1. ordered Ge$_{0.25}$Si$_{0.75}$ (space group Cm), -2% uniaxial strain along [001]: vdW-DF-cx theoretical band gap E$_g$ 0.29 eV